DFT results

compound & symmetry & method & result \\
\hline
C14H14FeO7 & P21 & r2SCAN+rVV10 & energy above hull 257 meV/atom; cohesive energy 4.98 eV/atom; density 1.69 g/cm³ \\
Fr2PdPo2 & Immm & r2SCAN+rVV10 & electron effective mass 0.52 electron masses \\
Ga2Ir2RhSnY3 & Amm2 & r²SCAN & nearest neighbours (Rh–Ga) 2.65 Å; nearest neighbours (Rh–Sn) 2.70 Å; nearest neighbours (Ir–Ga) 2.73 Å; nearest neighbours (Y–Rh) 2.83 Å; nearest neighbours (Y–Ir) 2.89 Å \\
lithium borohydride monoammoniate & Pnma & r2SCAN+rVV10 & distance to the next valence band 0.00 eV \\
La10Ga3Te3 & P-62m & r²SCAN & site moments (Ga) -0.05 μB \\
PdPtSr2 & P4/mmm & r²SCAN & states at the Fermi level per eV per atom of its element (Sr 4d) 0.22; states at the Fermi level per eV per atom of its element (Pd 4d) 0.14; states at the Fermi level per eV per atom of its element (Pt 5d) 0.088 \\
CoNiSb2Zr2 & I-42d & HSE & theoretical band gap 0.00 eV \\
Cs2Cu(SO4)2·6H2O & P21/c & r²SCAN & electron density of states mass 15 m_e; effective density of conduction states at 300 K 1.4e+21 per cm³; distance to the next conduction band of its spin 0.00 eV; distance to the conduction bottom of the other spin 3.13 eV; hole density of states mass 14 m_e; effective density of valence states at 300 K 1.3e+21 per cm³ \\